r²SCAN predicts that the In4GaP4As (010) surface [#44] (d_slab = 8.2 Å) has a calculated lowest direct band-gap energy E_dir of 1.448 eV. HSE06+D3 predicts that a sheet of PdSnSe4 [C2/m] (1 layer) has an ionization potential of 6.19 eV. PET-OMat-S (machine-learned potential) predicts that the (101) surface of PdTl2 [I4/mcm] (8.7 Å film) has a γ_surf of 0.38 J m-2. r²SCAN predicts that Hf2Co7NiGa6 [#42] has an average distance between Ni and its 14 nearest neighbours of 2.705 Å. GGA-PBEsol predicts that a neutral V vacancy in Zr2Ti2VC5 [R-3m] (40-atom cell, from the pure elements) has a ΔEf of 7.04 eV. PET-OMAD-S (machine-learned potential) predicts that Hf4ZrSnN8 [Amm2] has a V/N of 11.9 Å3/atom. GGA-PBEsol predicts that a N atom occupying an O lattice site (site 3 of 3) in SiO2 [#40] (substituted fraction x = 1/24) has a total spin magnetic moment of the cell of 1 Bohr magnetons and a largest atomic spin magnetic moment of 0.567 Bohr magnetons. r²SCAN predicts that Si3C [#63] has a calculated Eg of 0.00 eV. GGA-PBEsol predicts that a Br atom occupying a Se lattice site in Y8BiTe4Se3 [#166] (substituted fraction x = 1/6) has a N(E) within ~0.4 eV of EF of 0.470 states/eV per atom. HSE gives N substituting for C (next to 6 Ti) in Ti3TaGa2C2 [P3m1] (1 in 8) a N(E) within ~0.4 eV of EF of 0.227 states/eV per atom. r²SCAN gives MgLu2Ni9 [#160] a density of 9.451 g cm⁻³, a mean nearest-neighbour distance of 2.492 Å, a lattice parameter a of 4.824 Å, a c-axis lattice parameter of 23.61 Å and an average distance between Lu and its 15 nearest neighbours of 2.920 Å. optB86b-vdW gives the (001) surface of BaNiSn [P213] (13.7 Å film) (remark: doubtful: it includes the strain energy of another functional's geometry) a γ_surf of 0.93 J m-2. GGA-PBEsol gives Y2Cu2Ge [#12] a N(E) within ~0.4 eV of EF of 0.630 states/eV per atom. HISS predicts that the ScRu2P2 (100) surface [#139] (d_slab = 6.0 Å) has a calculated Eg of 0.00 eV. HSE predicts that the ordered Cd0.25Zn0.75Te (11-20) surface [#160] (d_slab = 10.9 Å) has a calculated Eg of 2.39 eV. r²SCAN predicts that In4BiSb3 [#215] has a calculated Eg of 0.00 eV.